Relaxed structures from a DFT study of Nb on Ag's site at the 1/2⟨110⟩ edge dislocation in Ag (Fm-3m)

They can include metastable forms and reference structures, such as a clean host or a free molecule. Learned potentials proposed many of the starting structures, and made any amorphous part.

The defect in the dipole's cell (Ag743Nb), relaxed in PBEsol with the first 498 atoms held:
744
Lattice="44.7243 0 0 0.0742 28.0606 2.4825 0 0 9.93" pbc="T T T"
Ag 2.851 1.278 0.74
Ag 17.828 1.309 0.727
Ag 5.831 1.37 0.713
Ag 8.823 1.406 0.7
Ag 11.834 1.407 0.698
Ag 14.84 1.382 0.706
Ag 21.371 8.113 0.733
Ag 26.768 0.944 0.816
Ag 29.738 0.881 0.825
Ag 32.713 0.858 0.827
Ag 35.686 0.871 0.828
Ag 38.652 0.923 0.821
Ag 41.619 1.02 0.801
Ag 23.794 1.052 0.793
Ag 44.594 1.149 0.772
Ag 20.813 1.187 0.76
Ag 2.205 8.219 0.763
Ag 18.615 8.267 0.823
Ag 4.942 8.344 0.886
Ag 15.89 8.344 0.969
Ag 7.666 8.354 1.034
Ag 10.408 8.318 1.119
Ag 13.159 8.323 1.093
Ag 7.291 3.689 1.427
Ag 10.323 3.689 1.405
Ag 13.361 3.683 1.412
Ag 16.388 3.652 1.448
Ag 22.384 3.413 1.539
Ag 1.283 3.509 1.516
Ag 19.396 3.549 1.497
Ag 4.277 3.631 1.471
Ag 28.304 3.215 1.581
Ag 31.247 3.175 1.585
Ag 34.188 3.17 1.587
Ag 37.128 3.201 1.586
Ag 25.353 3.294 1.567
Ag 40.073 3.27 1.574
Ag 43.03 3.377 1.551
Ag 0.684 10.513 1.605
Ag 20.121 10.562 1.635
Ag 3.462 10.659 1.667
Ag 6.243 10.733 1.748
Ag 17.342 10.686 1.708
Ag 0.55 17.631 1.697
Ag 3.353 17.748 1.724
Ag 20.268 17.665 1.696
Ag 6.171 17.817 1.743
Ag 14.646 17.824 1.748
Ag 17.464 17.769 1.726
Ag 9.02 10.729 1.817
Ag 11.79 10.718 1.832
Ag 14.562 10.723 1.789
Ag 8.997 17.844 1.758
Ag 11.822 17.844 1.761
Ag 8.808 5.973 2.09
Ag 11.844 5.965 2.076
Ag 14.892 5.957 2.115
Ag 17.975 5.896 2.209
Ag 5.738 5.956 2.161
Ag 41.464 5.625 2.344
Ag 23.972 5.651 2.331
Ag 44.409 5.737 2.311
Ag 21.005 5.773 2.288
Ag 2.676 5.865 2.253
Ag 7.437 27.154 2.445
Ag 10.408 27.176 2.444
Ag 13.383 27.163 2.445
Ag 2.026 12.96 2.481
Ag 18.78 12.996 2.5
Ag 4.818 13.067 2.527
Ag 40.269 26.726 2.541
Ag 25.29 26.754 2.535
Ag 43.249 26.849 2.509
Ag 22.306 26.885 2.501
Ag 1.503 26.981 2.479
Ag 19.326 27.015 2.471
Ag 4.472 27.089 2.455
Ag 16.354 27.112 2.452
Ag 7.614 13.105 2.576
Ag 10.404 13.104 2.605
Ag 13.193 13.098 2.594
Ag 15.985 13.076 2.55
Ag 43.745 19.926 2.555
Ag 21.801 19.961 2.551
Ag 1.839 20.052 2.575
Ag 4.688 20.14 2.578
Ag 18.983 20.08 2.573
Ag 7.549 20.188 2.581
Ag 10.413 20.203 2.584
Ag 13.275 20.193 2.583
Ag 16.134 20.155 2.579
Ag 31.277 26.631 2.572
Ag 34.289 26.625 2.573
Ag 37.287 26.649 2.564
Ag 28.276 26.666 2.561
Ag 1.36 1.215 3.238
Ag 4.34 1.331 3.207
Ag 19.32 1.252 3.226
Ag 7.325 1.394 3.187
Ag 10.328 1.41 3.181
Ag 13.339 1.399 3.183
Ag 16.335 1.353 3.197
Ag 22.768 8.042 3.195
Ag 42.737 8.008 3.181
Ag 0.821 8.142 3.21
Ag 28.253 0.907 3.305
Ag 31.225 0.865 3.309
Ag 34.2 0.86 3.31
Ag 37.169 0.891 3.308
Ag 25.282 0.993 3.289
Ag 40.134 0.966 3.295
Ag 22.304 1.118 3.26
Ag 43.105 1.082 3.269
Ag 19.987 8.192 3.252
Ag 3.578 8.291 3.299
Ag 0.601 15.26 3.319
Ag 20.211 15.298 3.324
Ag 17.251 8.322 3.375
Ag 6.304 8.363 3.445
Ag 3.395 15.386 3.351
Ag 17.415 15.407 3.36
Ag 6.198 15.457 3.383
Ag 9.004 15.478 3.409
Ag 11.808 15.476 3.415
Ag 14.612 15.46 3.395
Ag 0.195 22.325 3.434
Ag 3.134 22.431 3.405
Ag 20.63 22.358 3.43
Ag 6.052 22.502 3.391
Ag 8.961 22.537 3.387
Ag 11.866 22.54 3.388
Ag 14.774 22.515 3.392
Ag 17.692 22.455 3.404
Ag 14.527 8.338 3.522
Ag 23.609 22.231 3.481
Ag 41.941 22.197 3.485
Ag 9.034 8.334 3.572
Ag 11.785 8.315 3.603
Ag 5.781 3.67 3.93
Ag 8.806 3.692 3.894
Ag 11.843 3.686 3.887
Ag 14.876 3.675 3.91
Ag 23.871 3.349 4.037
Ag 41.549 3.32 4.047
Ag 44.516 3.442 4.017
Ag 20.892 3.481 4.002
Ag 2.778 3.575 3.977
Ag 17.894 3.609 3.955
Ag 26.83 3.249 4.058
Ag 29.776 3.19 4.066
Ag 32.718 3.168 4.068
Ag 35.658 3.181 4.069
Ag 38.599 3.23 4.064
Ag 44.016 10.436 4.065
Ag 21.511 10.482 4.09
Ag 2.073 10.59 4.115
Ag 18.733 10.634 4.151
Ag 4.852 10.708 4.189
Ag 15.952 10.715 4.233
Ag 1.949 17.695 4.195
Ag 18.868 17.723 4.195
Ag 4.76 17.789 4.216
Ag 7.584 17.835 4.234
Ag 10.41 17.846 4.244
Ag 13.234 17.837 4.239
Ag 16.056 17.802 4.22
Ag 22.225 24.591 4.223
Ag 43.327 24.556 4.23
Ag 1.575 24.684 4.197
Ag 19.252 24.716 4.192
Ag 4.529 24.784 4.176
Ag 7.472 24.844 4.168
Ag 16.298 24.805 4.175
Ag 10.412 24.866 4.168
Ag 13.353 24.854 4.169
Ag 7.633 10.738 4.27
Ag 10.406 10.721 4.314
Ag 13.175 10.72 4.3
Ag 40.337 24.427 4.273
Ag 25.218 24.456 4.268
Ag 16.433 5.937 4.64
Ag 7.278 5.972 4.6
Ag 10.327 5.968 4.559
Ag 13.363 5.963 4.571
Ag 19.499 5.839 4.736
Ag 4.199 5.92 4.693
Ag 25.441 5.602 4.827
Ag 40.001 5.581 4.837
Ag 22.495 5.708 4.795
Ag 42.932 5.678 4.812
Ag 1.173 5.801 4.769
Ag 0.633 12.886 4.944
Ag 2.988 27.04 4.948
Ag 5.954 27.127 4.931
Ag 14.869 27.143 4.93
Ag 17.839 27.069 4.942
Ag 8.922 27.17 4.926
Ag 11.896 27.174 4.927
Ag 20.174 12.93 4.96
Ag 3.421 13.022 4.986
Ag 17.383 13.045 5.007
Ag 6.216 13.094 5.035
Ag 20.397 20.026 5.048
Ag 26.782 26.703 5.033
Ag 38.779 26.68 5.037
Ag 23.798 26.817 5.001
Ag 41.759 26.784 5.008
Ag 44.739 26.916 4.976
Ag 20.815 26.952 4.968
Ag 9.01 13.107 5.078
Ag 11.798 13.101 5.087
Ag 14.588 13.092 5.058
Ag 0.425 19.994 5.052
Ag 3.261 20.101 5.06
Ag 17.561 20.123 5.059
Ag 6.118 20.168 5.062
Ag 8.981 20.199 5.065
Ag 11.844 20.201 5.067
Ag 14.705 20.178 5.064
Ag 29.774 26.643 5.051
Ag 32.783 26.625 5.056
Ag 35.791 26.632 5.053
Ag 44.594 1.149 5.736
Ag 20.813 1.187 5.725
Ag 2.851 1.278 5.705
Ag 17.828 1.309 5.692
Ag 5.831 1.37 5.678
Ag 8.823 1.406 5.665
Ag 11.834 1.407 5.663
Ag 14.84 1.382 5.671
Ag 21.371 8.113 5.698
Ag 44.147 8.07 5.673
Ag 2.206 8.219 5.728
Ag 26.768 0.944 5.781
Ag 29.738 0.881 5.79
Ag 32.713 0.858 5.792
Ag 35.686 0.87 5.793
Ag 38.651 0.923 5.786
Ag 41.619 1.02 5.766
Ag 23.794 1.052 5.758
Ag 18.615 8.267 5.788
Ag 1.997 15.329 5.818
Ag 4.796 15.429 5.849
Ag 18.814 15.36 5.824
Ag 4.942 8.344 5.851
Ag 15.89 8.344 5.934
Ag 16.013 15.44 5.86
Ag 7.601 15.472 5.88
Ag 10.407 15.479 5.898
Ag 13.21 15.471 5.89
Ag 22.113 22.297 5.934
Ag 43.437 22.262 5.939
Ag 1.668 22.382 5.9
Ag 19.157 22.411 5.897
Ag 4.594 22.471 5.879
Ag 7.507 22.523 5.871
Ag 10.414 22.542 5.87
Ag 13.32 22.531 5.872
Ag 16.231 22.489 5.879
Ag 7.666 8.354 5.999
Ag 10.408 8.318 6.084
Ag 13.159 8.323 6.058
Ag 4.277 3.631 6.436
Ag 7.291 3.689 6.392
Ag 10.324 3.689 6.37
Ag 13.361 3.683 6.378
Ag 16.388 3.652 6.413
Ag 28.304 3.215 6.546
Ag 25.353 3.294 6.532
Ag 40.073 3.27 6.54
Ag 22.384 3.413 6.504
Ag 43.03 3.377 6.516
Ag 1.283 3.509 6.481
Ag 19.396 3.549 6.462
Ag 31.247 3.175 6.55
Ag 34.188 3.17 6.552
Ag 37.128 3.201 6.55
Ag 0.684 10.512 6.57
Ag 20.121 10.562 6.6
Ag 3.462 10.659 6.632
Ag 8.942 24.859 6.65
Ag 6.243 10.733 6.713
Ag 17.343 10.687 6.673
Ag 0.55 17.631 6.662
Ag 3.353 17.748 6.689
Ag 20.268 17.665 6.661
Ag 6.171 17.817 6.708
Ag 8.997 17.844 6.723
Ag 11.822 17.844 6.725
Ag 14.646 17.824 6.713
Ag 17.464 17.769 6.691
Ag 23.719 24.522 6.727
Ag 41.834 24.489 6.733
Ag 0.092 24.622 6.695
Ag 3.054 24.738 6.667
Ag 20.736 24.657 6.689
Ag 6.001 24.819 6.653
Ag 14.825 24.834 6.654
Ag 17.773 24.765 6.664
Ag 11.883 24.864 6.651
Ag 9.02 10.73 6.781
Ag 11.79 10.718 6.797
Ag 14.563 10.723 6.754
Ag 11.843 5.965 7.041
Ag 5.738 5.956 7.126
Ag 8.807 5.973 7.055
Ag 14.893 5.957 7.08
Ag 2.676 5.865 7.218
Ag 17.974 5.896 7.174
Ag 41.464 5.625 7.309
Ag 23.972 5.651 7.296
Ag 44.409 5.737 7.276
Ag 21.005 5.773 7.252
Ag 2.026 12.96 7.446
Ag 1.503 26.981 7.444
Ag 19.326 27.015 7.436
Ag 4.472 27.089 7.42
Ag 16.354 27.112 7.416
Ag 7.437 27.154 7.41
Ag 10.408 27.176 7.409
Ag 13.383 27.163 7.411
Ag 18.78 12.996 7.465
Ag 4.818 13.067 7.492
Ag 7.614 13.105 7.541
Ag 15.985 13.076 7.515
Ag 43.745 19.926 7.52
Ag 21.801 19.961 7.516
Ag 1.839 20.052 7.54
Ag 4.688 20.14 7.543
Ag 18.983 20.08 7.538
Ag 7.549 20.188 7.546
Ag 10.413 20.203 7.549
Ag 13.275 20.193 7.548
Ag 16.134 20.155 7.544
Ag 31.277 26.631 7.537
Ag 34.289 26.625 7.538
Ag 37.287 26.649 7.529
Ag 28.276 26.666 7.526
Ag 40.269 26.726 7.506
Ag 25.29 26.754 7.5
Ag 43.249 26.849 7.474
Ag 22.306 26.885 7.466
Ag 10.404 13.104 7.57
Ag 13.192 13.098 7.559
Ag 10.327 1.41 8.146
Ag 13.339 1.398 8.148
Ag 42.737 8.008 8.146
Ag 22.304 1.118 8.225
Ag 43.105 1.082 8.234
Ag 1.36 1.215 8.203
Ag 4.34 1.331 8.172
Ag 19.32 1.252 8.191
Ag 7.325 1.394 8.152
Ag 16.335 1.353 8.162
Ag 22.768 8.043 8.16
Ag 0.821 8.142 8.175
Ag 19.987 8.192 8.217
Ag 28.253 0.907 8.27
Ag 31.225 0.865 8.274
Ag 34.2 0.86 8.275
Ag 37.169 0.891 8.273
Ag 25.282 0.993 8.254
Ag 40.134 0.966 8.26
Ag 3.578 8.291 8.264
Ag 17.251 8.322 8.34
Ag 0.601 15.26 8.284
Ag 20.211 15.298 8.289
Ag 3.395 15.386 8.316
Ag 17.414 15.407 8.325
Ag 6.198 15.457 8.348
Ag 6.304 8.363 8.41
Ag 9.004 15.478 8.374
Ag 11.808 15.476 8.38
Ag 14.612 15.46 8.36
Ag 23.609 22.231 8.445
Ag 41.941 22.198 8.45
Ag 0.196 22.325 8.399
Ag 3.134 22.43 8.37
Ag 20.63 22.358 8.395
Ag 6.052 22.502 8.356
Ag 8.961 22.537 8.352
Ag 11.866 22.54 8.353
Ag 14.774 22.515 8.357
Ag 17.692 22.455 8.369
Ag 9.034 8.333 8.537
Ag 14.527 8.338 8.487
Ag 11.785 8.315 8.568
Ag 2.778 3.575 8.942
Ag 17.894 3.609 8.92
Ag 5.782 3.67 8.895
Ag 8.805 3.692 8.86
Ag 11.843 3.686 8.852
Ag 14.877 3.675 8.874
Ag 26.83 3.249 9.023
Ag 29.776 3.19 9.031
Ag 32.718 3.168 9.033
Ag 35.658 3.181 9.034
Ag 38.599 3.23 9.029
Ag 23.871 3.349 9.002
Ag 41.55 3.319 9.012
Ag 44.516 3.442 8.982
Ag 20.893 3.481 8.967
Ag 44.016 10.436 9.03
Ag 21.51 10.483 9.055
Ag 2.073 10.59 9.08
Ag 18.732 10.634 9.116
Ag 4.529 24.783 9.141
Ag 7.472 24.844 9.133
Ag 16.298 24.805 9.14
Ag 10.413 24.866 9.133
Ag 13.353 24.854 9.134
Ag 4.852 10.708 9.154
Ag 7.633 10.737 9.235
Ag 15.952 10.715 9.198
Ag 1.949 17.695 9.159
Ag 18.868 17.723 9.159
Ag 4.761 17.789 9.18
Ag 7.584 17.835 9.198
Ag 10.41 17.847 9.208
Ag 13.234 17.837 9.203
Ag 16.056 17.802 9.184
Ag 40.337 24.427 9.238
Ag 25.218 24.456 9.233
Ag 22.225 24.591 9.188
Ag 43.327 24.556 9.195
Ag 1.575 24.684 9.162
Ag 19.252 24.716 9.157
Ag 10.405 10.721 9.279
Ag 13.175 10.721 9.265
Ag 10.328 5.968 9.524
Ag 13.363 5.963 9.535
Ag 16.434 5.937 9.606
Ag 7.278 5.973 9.566
Ag 1.173 5.801 9.734
Ag 19.5 5.839 9.701
Ag 4.199 5.92 9.658
Ag 25.441 5.602 9.792
Ag 40.001 5.581 9.802
Ag 22.495 5.708 9.76
Ag 42.932 5.678 9.777
Ag 0.633 12.886 9.909
Ag 20.174 12.93 9.925
Ag 44.739 26.916 9.94
Ag 2.988 27.04 9.912
Ag 20.815 26.952 9.932
Ag 5.954 27.127 9.895
Ag 14.869 27.143 9.894
Ag 17.839 27.069 9.906
Ag 8.921 27.17 9.89
Ag 11.896 27.174 9.892
Ag 3.421 13.022 9.951
Ag 17.383 13.045 9.972
Ag 6.216 13.094 10
Ag 9.01 13.106 10.043
Ag 14.588 13.092 10.023
Ag 0.425 19.994 10.016
Ag 20.397 20.026 10.012
Ag 3.261 20.101 10.024
Ag 17.561 20.123 10.023
Ag 6.118 20.168 10.026
Ag 8.981 20.199 10.029
Ag 11.844 20.201 10.031
Ag 14.705 20.178 10.028
Ag 29.774 26.643 10.015
Ag 32.783 26.625 10.02
Ag 35.791 26.632 10.017
Ag 26.782 26.703 9.997
Ag 38.779 26.68 10.001
Ag 23.798 26.817 9.965
Ag 41.759 26.784 9.972
Ag 11.798 13.101 10.052
Ag 44.147 8.07 10.638
Ag 1.997 15.329 10.782
Ag 4.796 15.429 10.813
Ag 16.014 15.439 10.824
Ag 18.814 15.36 10.788
Ag 7.601 15.472 10.844
Ag 4.595 22.471 10.843
Ag 7.507 22.523 10.835
Ag 10.414 22.542 10.834
Ag 13.32 22.531 10.836
Ag 16.231 22.489 10.843
Ag 10.406 15.479 10.862
Ag 13.21 15.471 10.854
Ag 22.113 22.297 10.898
Ag 43.437 22.262 10.903
Ag 1.668 22.382 10.864
Ag 19.158 22.411 10.861
Ag 3.054 24.739 11.631
Ag 6.002 24.819 11.617
Ag 14.825 24.834 11.618
Ag 17.773 24.765 11.628
Ag 8.943 24.859 11.614
Ag 11.883 24.864 11.615
Ag 23.719 24.522 11.691
Ag 41.834 24.489 11.697
Ag 0.092 24.622 11.659
Ag 20.736 24.657 11.653
Ag 28.517 10.221 1.527
Ag 31.34 10.197 1.513
Ag 34.164 10.192 1.511
Ag 36.991 10.206 1.522
Ag 39.813 10.261 1.544
Ag 25.701 10.288 1.554
Ag 22.903 10.406 1.584
Ag 42.62 10.366 1.565
Ag 39.712 17.344 1.582
Ag 25.831 17.372 1.584
Ag 23.054 17.515 1.651
Ag 42.49 17.479 1.652
Ag 32.773 19.717 2.15
Ag 30.023 19.71 2.209
Ag 35.524 19.699 2.209
Ag 32.762 12.566 2.329
Ag 35.569 12.557 2.349
Ag 27.299 19.696 2.345
Ag 38.248 19.674 2.345
Ag 29.821 5.513 2.362
Ag 32.726 5.493 2.365
Ag 35.631 5.505 2.366
Ag 38.544 5.545 2.361
Ag 26.904 5.561 2.354
Ag 27.154 12.611 2.386
Ag 29.956 12.567 2.352
Ag 38.373 12.589 2.378
Ag 24.354 12.706 2.422
Ag 41.176 12.672 2.411
Ag 43.966 12.809 2.444
Ag 21.566 12.853 2.458
Ag 24.571 19.806 2.48
Ag 40.976 19.773 2.482
Ag 31.309 7.84 3.17
Ag 34.17 7.835 3.17
Ag 25.596 7.934 3.179
Ag 28.447 7.866 3.173
Ag 37.034 7.853 3.173
Ag 39.893 7.912 3.177
Ag 31.374 14.938 3.153
Ag 34.162 14.933 3.151
Ag 36.958 14.934 3.18
Ag 25.787 15.013 3.246
Ag 28.578 14.951 3.184
Ag 39.75 14.985 3.241
Ag 22.998 15.145 3.286
Ag 42.54 15.107 3.281
Ag 26.658 22.115 3.568
Ag 38.894 22.09 3.571
Ag 29.736 22.079 3.658
Ag 32.778 22.066 3.683
Ag 35.82 22.066 3.659
Ag 32.772 17.32 3.93
Ag 29.928 10.204 4
Ag 32.752 10.187 3.996
Ag 35.577 10.194 3.997
Ag 38.4 10.231 4.014
Ag 24.3 10.341 4.049
Ag 27.11 10.251 4.021
Ag 41.218 10.308 4.035
Ag 27.219 17.332 4.027
Ag 29.999 17.312 3.957
Ag 35.544 17.301 3.955
Ag 38.324 17.31 4.026
Ag 24.44 17.438 4.104
Ag 41.104 17.405 4.103
Ag 21.662 17.594 4.158
Ag 43.882 17.557 4.159
Ag 34.298 24.345 4.346
Ag 28.228 24.371 4.318
Ag 31.263 24.351 4.346
Ag 37.331 24.354 4.321
Ag 31.398 19.716 4.649
Ag 34.15 19.711 4.648
Ag 28.363 5.531 4.843
Ag 31.274 5.497 4.845
Ag 34.179 5.493 4.847
Ag 37.086 5.519 4.848
Ag 31.36 12.562 4.82
Ag 34.163 12.557 4.819
Ag 36.969 12.569 4.845
Ag 28.662 19.689 4.751
Ag 36.886 19.673 4.751
Ag 28.556 12.585 4.85
Ag 39.775 12.622 4.877
Ag 25.752 12.65 4.886
Ag 42.571 12.735 4.91
Ag 22.96 12.775 4.922
Ag 25.938 19.739 4.903
Ag 39.61 19.711 4.904
Ag 23.192 19.886 5.006
Ag 42.355 19.851 5.009
Ag 32.768 14.932 5.629
Ag 35.566 14.927 5.648
Ag 29.877 7.848 5.653
Ag 32.739 7.827 5.653
Ag 35.602 7.839 5.653
Ag 27.02 7.897 5.657
Ag 38.464 7.88 5.657
Ag 24.177 7.981 5.666
Ag 41.319 7.953 5.66
Ag 29.97 14.938 5.65
Ag 38.35 14.95 5.695
Ag 27.186 14.972 5.7
Ag 41.147 15.038 5.743
Ag 24.391 15.072 5.748
Ag 21.606 15.223 5.789
Ag 43.932 15.183 5.784
Ag 40.428 22.138 6.006
Ag 25.124 22.168 6.002
Ag 28.204 22.082 6.101
Ag 37.35 22.064 6.102
Ag 31.261 22.072 6.156
Ag 34.296 22.066 6.156
Ag 31.387 17.312 6.417
Ag 34.156 17.307 6.417
Ag 28.517 10.221 6.494
Ag 31.34 10.193 6.476
Ag 34.165 10.189 6.474
Ag 36.991 10.206 6.489
Ag 25.702 10.288 6.516
Ag 39.813 10.261 6.505
Ag 42.62 10.366 6.531
Ag 28.612 17.312 6.468
Ag 36.931 17.296 6.467
Ag 39.714 17.345 6.549
Ag 22.903 10.406 6.551
Ag 25.83 17.373 6.55
Ag 23.053 17.515 6.616
Ag 42.492 17.479 6.617
Ag 32.781 24.345 6.835
Ag 35.816 24.343 6.819
Ag 26.723 24.401 6.775
Ag 29.745 24.355 6.818
Ag 38.835 24.377 6.779
Ag 32.774 19.717 7.113
Ag 30.027 19.702 7.173
Ag 35.521 19.691 7.172
Ag 29.821 5.511 7.328
Ag 32.726 5.49 7.332
Ag 35.63 5.503 7.331
Ag 38.544 5.544 7.325
Ag 26.903 5.56 7.317
Ag 27.152 12.609 7.349
Ag 29.957 12.567 7.314
Ag 32.761 12.552 7.296
Ag 35.567 12.557 7.31
Ag 38.375 12.587 7.342
Ag 27.302 19.694 7.311
Ag 38.246 19.672 7.311
Ag 24.354 12.706 7.388
Ag 41.175 12.671 7.376
Ag 43.966 12.809 7.408
Ag 21.566 12.853 7.423
Ag 24.571 19.807 7.445
Ag 40.977 19.774 7.447
Ag 31.309 7.838 8.133
Ag 34.17 7.834 8.134
Ag 37.037 7.847 8.137
Ag 25.595 7.934 8.143
Ag 28.444 7.86 8.137
Ag 39.893 7.912 8.141
Ag 31.373 14.929 8.118
Ag 34.162 14.924 8.116
Ag 28.578 14.947 8.163
Ag 36.958 14.931 8.159
Ag 25.787 15.013 8.204
Ag 39.75 14.985 8.199
Ag 42.539 15.106 8.247
Ag 22.999 15.145 8.252
Ag 26.66 22.115 8.533
Ag 38.893 22.09 8.536
Ag 29.737 22.074 8.62
Ag 32.778 22.063 8.644
Ag 35.819 22.062 8.62
Ag 29.998 17.313 8.918
Ag 32.771 17.302 8.899
Ag 35.544 17.302 8.916
Ag 27.108 10.248 8.987
Ag 29.926 10.197 8.964
Ag 32.752 10.189 8.957
Ag 35.581 10.188 8.961
Ag 38.402 10.228 8.98
Ag 24.301 10.342 9.015
Ag 41.217 10.309 9
Ag 27.221 17.331 8.992
Ag 38.322 17.308 8.99
Ag 24.439 17.438 9.068
Ag 41.104 17.404 9.067
Ag 21.661 17.594 9.124
Ag 43.882 17.557 9.125
Ag 31.264 24.348 9.312
Ag 34.298 24.342 9.312
Ag 28.23 24.369 9.283
Ag 37.329 24.351 9.286
Ag 31.399 19.713 9.612
Ag 34.149 19.707 9.612
Ag 28.661 19.691 9.72
Ag 36.886 19.675 9.719
Ag 28.364 5.531 9.808
Ag 31.274 5.499 9.811
Ag 34.178 5.495 9.813
Ag 37.085 5.52 9.814
Ag 28.556 12.583 9.813
Ag 31.36 12.566 9.785
Ag 34.165 12.562 9.783
Ag 36.97 12.566 9.808
Ag 39.773 12.623 9.843
Ag 25.755 12.651 9.852
Ag 42.57 12.735 9.874
Ag 22.961 12.775 9.887
Ag 25.937 19.739 9.865
Ag 39.611 19.71 9.865
Ag 23.192 19.886 9.972
Ag 42.355 19.851 9.975
Ag 32.739 7.834 10.617
Ag 35.601 7.842 10.619
Ag 27.019 7.894 10.623
Ag 29.878 7.851 10.618
Ag 38.465 7.877 10.623
Ag 24.177 7.982 10.632
Ag 41.319 7.954 10.625
Ag 29.971 14.939 10.616
Nb 32.768 14.932 10.596
Ag 35.565 14.927 10.612
Ag 38.371 14.95 10.66
Ag 27.166 14.973 10.665
Ag 41.155 15.039 10.71
Ag 24.382 15.073 10.715
Ag 43.938 15.184 10.748
Ag 21.6 15.224 10.753
Ag 40.429 22.137 10.97
Ag 25.123 22.167 10.966
Ag 28.198 22.088 11.067
Ag 31.263 22.067 11.121
Ag 34.292 22.06 11.121
Ag 37.356 22.069 11.068
Ag 28.611 17.314 11.436
Ag 31.384 17.311 11.384
Ag 34.157 17.306 11.383
Ag 36.931 17.297 11.434
Ag 26.719 24.405 11.74
Ag 38.838 24.381 11.744
Ag 32.781 24.344 11.799
Ag 35.813 24.34 11.784
Ag 29.747 24.352 11.782
